Calculated properties

Calculations on LiAlI4 [P-4m2] with PBE0 yield a calculated Eg of 1.4 eV.
Calculations on NbWMoSi6 [Fmm2, No. 42] (-0.8% biaxial strain in the (001) plane) with DFT-PBEsol yield a maximum first-shell Si–neighbour separation r_max of 2.650 Å and a strain perpendicular to the (001) plane of 0.257 %.
Calculations on Laves phase KBi2 (+2.4% biaxial strain in the (001) plane) with PBE+D3(BJ) (remark: doubtful: the k-mesh, or the interpolation on it, may be too coarse) yield a V/N of 36 Å^3/atom.
Calculations on GeBi3SbTe7 [P3m1] with rVV10 yield a lowest ω_opt(Γ) (< 0 if imaginary) of 12.41 cm^-1.